First-principles data

When triclinic C<sub>13</sub>H<sub>17</sub>N<sub>3</sub>OS (P-1, #2) is calculated with r2SCAN+rVV10, the electron mass (at 19° from a) is 1.9 m_e and the electron mass (at 4° from [1−10]) is 4.5 m_e. When BaLaFeO4 (Pnma) is calculated with r2SCAN+U, the distance to the next valence band of its spin is 0.12 eV. When Sc2ZnAl9 (P4/mmm) is calculated with r²SCAN (remark: metallic, and in good metals electrons carry most of the heat), the bulk over shear modulus is 2.52, the longitudinal sound speed is 6.49 km/s, the transverse sound speed is 3.31 km/s, the mean sound speed is 3.70 km/s, the Debye temperature is 431 K and the minimum lattice thermal conductivity is 1.1 W/(m K). We ran r²SCAN on TlScS2 (P63/mmc) and found that its electron effective mass is 1.10 m_e.